Simulation summary

crystal & symmetry & case & functional & remark & result \\
\hline
the reaction AlH(dmap)* → AlH* + dmap* on Al/Ni-terminated NiAl(110) & - & dmap: 1-dimethylamino-2-propoxide & optB88-vdW//rev-vdW-DF2 & this method puts whole depositions too far uphill & reaction energy with each species adsorbed separately 0.91 eV \\
SiO2 on the polar faces of Al0.25Ga0.75N & - & model's 2 Ga atoms bonded to three N and one H in the Al0.25Ga0.75N in a stack & PBEsol on HSE06 geometries & atoms' shifts narrowly missed their lab check; one small model of the interface & average initial-state Ga 2p core-level shift relative to the mean binding energy inside the Al0.25Ga0.75N -0.43 eV; minimum initial-state ΔBE(Ga 2p) vs. mean line in the Al0.25Ga0.75N interior -0.46 eV; max. initial-state Ga 2p CLS (vs. Al0.25Ga0.75N-interior average) -0.40 eV \\
tetragonal Mo2N & I41/amd & Cu diffusing by the vacancy mechanism, on the Mo sublattice, in a pair with one Mo vacancy & optB86b-vdW on r2SCAN geometries & not checked against measurements; the host's order may not be its lowest; the perfect host can distort, which makes this less sure; activation energies built on it missed their lab check & migration energy for three-dimensional diffusion 2.74 eV; highest transition-state energy among the impurity hops, referenced to the ground-state impurity–vacancy complex 0.05 eV \\
the reaction Ru(CH2CHCHCH2)(PhEt)(g) + 8 H2O(g) → Ru(s) + PhEt(g) + 4 CO2(g) + 11 H2(g) & - & PhEt: ethylbenzene & RPBE//rev-vdW-DF2 & this method missed its lab check, putting depositions too far uphill & ΔEel for the reaction 1.94 eV; reaction free energy at 200 °C with each gas at 1 bar -3.72 eV; reaction free energy at 300 °C with each gas at 1 bar -4.50 eV; reaction free energy at 400 °C with each gas at 1 bar -5.30 eV \\
Si & - & Si-vacancy-assisted migration of Si-site Sb, path: the lowest for long-range travel, charge -1 & r2SCAN & a rival form or path lies close; this method missed its lab check & lowest principal value of the elastic dipole difference, saddle point minus orientation-averaged ground state (positive = expansive) -9.4 eV; middle principal value of the elastic dipole difference between the transition state and the orientational average of the ground state, positive for expansion 3.3 eV; largest eigenvalue of ΔPij = Pij(saddle) − ⟨Pij(ground state)⟩ averaged over orientations (positive for lattice expansion) 3.3 eV \\
clean TiN(100) & - & tricarbonyl(trimethylenemethane)ruthenium adsorbed on a full inhibitor layer of acetylacetone (enol) (bound by Hacac → C5H7O2* + ½ H2; 3.4 per nm²), less one molecule per cell,, 1.78 nm² surface unit cell, gas-phase pressure of 10 Pa & transition-state theory on r2SCAN+rVV10 & not checked against measurements; its electronic state is in doubt; with estimated vibrations & log10 of the equilibrium fractional coverage by the intact molecule at 250 °C, ignoring reactions -10.7 \\
the gas-phase dissociative electron attachment e⁻ + SbEt2 → SbEt + C2H5⁻ & - & - & PBE0-D3(BJ)//ωB97X-D3(BJ) & not checked against measurements & reaction threshold energy from thermochemistry at 0 K 2.46 eV \\
monoclinic Al8Mo3 & C2/m & Al_Mo-V_Mo pair, unit cell angle β = 101° & r2SCAN & not checked against measurements; a lower path may exist; uses lower magnetic states in which it wasn't relaxed & activation volume of migration along the b axis 3.6 Å³; attempt frequency for hops along the b axis (Vineyard theory) 660 THz; absolute value of the imaginary vibrational frequency of the transition state for the hop along b 2.8 THz \\